DFT results

Q: What does PBEsol give for the (11-20) surface of TiNbAlN [No. 187] (7.5 Å film)?
A: The electronic DOS in a window of about ±0.2 eV centered on the Fermi energy is 0.721 states/eV per atom.

Task: estimate the optB86b-vdW result for HfZrBi [No. 107].
Answer: electronic DOS in a window of about ±0.2 eV centered on the Fermi energy 0.909 states/eV per atom and Fermi velocity averaged over the Fermi surface 2.889 10⁵ m/s

Task: estimate the r2SCAN result for the (11-20) surface of Ti$_{2}$InN [No. 166] (7.7 Å film).
Answer: electronic DOS in a window of about ±0.2 eV centered on the Fermi energy 0.646 states/eV per atom

Task: estimate the r2SCAN result for Ti$_{4}$CrAlN$_{2}$ [No. 187].
Answer: electronic DOS in a window of about ±0.2 eV centered on the Fermi energy 0.551 states/eV per atom, near-E$_{F}$ spin polarization 14.70 % and largest atomic spin magnetic moment 3.120 μB

Task: estimate the PBEsol result for the (010) surface of In$_{3}$AsSb$_{2}$ [No. 36] (9.3 Å film).
Answer: electronic DOS in a window of about ±0.2 eV centered on the Fermi energy 0.335 states/eV per atom

Task: estimate the vdW-DF3-opt2 result for the (101) surface of Hf$_{2}$Ti$_{4}$In$_{2}$C [No. 139] (9.8 Å film).
Answer: electronic DOS in a window of about ±0.2 eV centered on the Fermi energy 1.306 states/eV per atom

Task: estimate the HISS result for the (101) surface of CuGa$_{2}$Te$_{4}$ [No. 121] (5.2 Å film).
Answer: electronic DOS in a window of about ±0.2 eV centered on the Fermi energy 0.903 states/eV per atom

Q: What does r²SCAN+rVV10+SOC give for Ru$_{2}$PtCuAl$_{2}$ [No. 123]?
A: The electronic DOS in a window of about ±0.2 eV centered on the Fermi energy is 0.894 states/eV per atom.

Task: estimate the TM result for the (100) surface of ZrTiAs2Te2 [Imm2] (5.4 Å film).
Answer: electronic DOS in a window of about ±0.2 eV centered on the Fermi energy 0.618 states/eV per atom

Q: What does PBEsol give for the (11-20) surface of CaYPt$_{4}$Sn$_{2}$ [No. 187] (11.3 Å film)?
A: The electronic DOS in a window of about ±0.2 eV centered on the Fermi energy is 0.530 states/eV per atom.

Task: estimate the HSE06 result for a (11-20) film of HfTiNi2 (about 8 Å thick (on the ordered crystal's own axes)).
Answer: electronic DOS in a window of about ±0.2 eV centered on the Fermi energy 0.468 states/eV per atom

Task: estimate the PBEsol result for the (110) surface of Sr3In4Ge2 [C2/m] (4.3 Å film).
Answer: electronic DOS in a window of about ±0.2 eV centered on the Fermi energy 0.626 states/eV per atom

Task: estimate the PBEsol result for the (100) surface of NbW$_{2}$Mo$_{4}$ [No. 69] (4.7 Å film).
Answer: electronic DOS in a window of about ±0.2 eV centered on the Fermi energy 0.972 states/eV per atom

Task: estimate the PBEsol result for InNiSb [No. 216].
Answer: electronic DOS in a window of about ±0.2 eV centered on the Fermi energy 0.365 states/eV per atom, Fermi velocity averaged over the Fermi surface 7.487 10⁵ m/s, polycrystalline shear modulus in the Voigt-Reuss-Hill approximation 37.45 GPa, Hill Young's modulus E$_{H}$ 99.43 GPa, single-crystal elastic constant C11 157.5 GPa and single-crystal elastic constant C12 65.47 GPa

Task: estimate the vdW-DF result for the (010) surface of Ca$_{6}$Zn$_{5}$Ga [No. 65] (15.3 Å film).
Answer: electronic DOS in a window of about ±0.2 eV centered on the Fermi energy 0.691 states/eV per atom

Task: estimate the HSE06 result for a (11-20) film of Sc2SnN (about 10 Å thick (on the ordered crystal's own axes), with Lu for the outermost Sc).
Answer: electronic DOS in a window of about ±0.2 eV centered on the Fermi energy 0.368 states/eV per atom

Q: What does HSE12s give for the (100) surface of α-VIr [Cmmm] (5.8 Å film)?
A: The electronic DOS in a window of about ±0.2 eV centered on the Fermi energy is 0.560 states/eV per atom.

Q: What does r²SCAN+rVV10+SOC give for the (100) surface of BaAg$_{3}$Sn [No. 107] (9.9 Å film)?
A: The electronic DOS in a window of about ±0.2 eV centered on the Fermi energy is 0.575 states/eV per atom.

Task: estimate the HSE12 result for the (110) surface of FeRhPd [No. 129] (3.8 Å film) (remark: doubtful).
Answer: electronic DOS in a window of about ±0.2 eV centered on the Fermi energy 0.277 states/eV per atom

Q: What does HSE06 give for SrCaPtAl [R3m]?
A: The electronic DOS in a window of about ±0.2 eV centered on the Fermi energy is 0.604 states/eV per atom and the Fermi velocity averaged over the Fermi surface is 5.540 10⁵ m/s.

Q: What does r²SCAN+SOC give for the (100) surface of Nb$_{2}$Ti$_{3}$C$_{5}$ [No. 12] (8.9 Å film)?
A: The electronic DOS in a window of about ±0.2 eV centered on the Fermi energy is 0.322 states/eV per atom.

Q: What does PBEsol give for the (100) surface of H$_{2}$V$_{2}$O$_{5}$ [No. 12] (6.0 Å film)?
A: The electronic DOS in a window of about ±0.2 eV centered on the Fermi energy is 0.349 states/eV per atom, the near-E$_{F}$ spin polarization is 95.50 % and the largest atomic spin magnetic moment is 0.779 μB.

Task: estimate the PBEsol result for a film, in (100) orientation, of Sc$_{2}$Co$_{2}$Zn (about 10 Å thick (on the ordered crystal's own axes)).
Answer: electronic DOS in a window of about ±0.2 eV centered on the Fermi energy 0.742 states/eV per atom

Q: What does HSE06 give for the (110) surface of Heusler YCu$_{2}$In (6.9 Å film)?
A: The electronic DOS in a window of about ±0.2 eV centered on the Fermi energy is 0.444 states/eV per atom.

Q: What does vdW-DF-C09 give for the (11-20) surface of BaGaAl [P-6m2] (17.7 Å film)?
A: The electronic DOS in a window of about ±0.2 eV centered on the Fermi energy is 0.681 states/eV per atom.

Q: What does HSE06 give for the (101) surface of V$_{5}$Se$_{4}$ [No. 87] (9.2 Å film) (remark: doubtful: the cells may differ in a second way, such as a distortion that only some of them made, so their differences needn't come from the stated change)?
A: The electronic DOS in a window of about ±0.2 eV centered on the Fermi energy is 0.410 states/eV per atom.

Q: What does r2SCAN give for the (11-20) surface of ScZrN$_{2}$ [No. 166] (9.6 Å film) (remark: doubtful)?
A: The electronic DOS in a window of about ±0.2 eV centered on the Fermi energy is 0.372 states/eV per atom.

Q: What does HSE06 give for the (10-10) surface of YCuZn [No. 189] (18.3 Å film)?
A: The electronic DOS in a window of about ±0.2 eV centered on the Fermi energy is 0.682 states/eV per atom.

Q: What does vdW-DF-C09 give for the (11-20) surface of RhCo$_{3}$Ni$_{2}$ [No. 156] (6.3 Å film)?
A: The electronic DOS in a window of about ±0.2 eV centered on the Fermi energy is 1.486 states/eV per atom, the near-E$_{F}$ spin polarization is -53.27 % and the largest atomic spin magnetic moment is 1.913 μB.

Q: What does TM give for a (0001) film of Cr3N2 (about 7 Å thick, with C for the outermost N)?
A: The electronic DOS in a window of about ±0.2 eV centered on the Fermi energy is 0.980 states/eV per atom.

Task: estimate the optB88-vdW result for the (110) surface of Ca$_{2}$PtAu [No. 11] (10.2 Å film).
Answer: electronic DOS in a window of about ±0.2 eV centered on the Fermi energy 0.389 states/eV per atom

Task: estimate the vdW-DF2 result for UIr$_{2}$Ge$_{2}$ [No. 129] (remark: not the ground state).
Answer: electronic DOS in a window of about ±0.2 eV centered on the Fermi energy 1.280 states/eV per atom, near-E$_{F}$ spin polarization 54.05 % and largest atomic spin magnetic moment 2.139 μB